DFT results

| Formula | Space group | System | Theory | Result |
|---|---|---|---|---|
| cuprostibite (Cu2Sb) | - | Ga replacing Sb, 1 out of 8 | PET-OMat-S (machine-learned potential) | ΔE_sub 0.09 eV |
| In3Al2P2As3 | Cm | - | SevenNet-l3i5 (machine-learned potential) | Debye temperature ΘD from the average sound velocity 297.4 K |
| Co3Ga | P63/mmc | (0001) surface, 6.1 Å film | r2SCAN meta-GGA | E_vac − EF 4.89 eV |
| hexagonal Pt2Si | - | (10-10) facet, 5.6 Å thick film | r2SCAN meta-GGA | mean nearest-neighbour (NN) spacing 2.368 angstrom; slab thickness d between the centres of the outermost atoms 4.030 angstrom; shortest interatomic contact 2.344 angstrom |